Sc2GeSb (R-3m) was studied in HSE06, where its formation enthalpy equals -0.86 eV per atom.